* monolayer of SnSe₂ atop a polar Al₂Se₃ monolayer isostructural with α-In₂Se₃, 1×1 on 1×1 cells, the polar layer strained to fit: r2SCAN+rVV10 (remark: not checked against measurements) biaxial strain of the α-In2Se3-type Al2Se3 layer 1.8 %, unsigned potential step across a free-standing α-In₂Se₃-type Al₂Se₃ layer on this lattice 1.890 V, in-plane biaxial strain of the SnSe₂ layer 0.00 %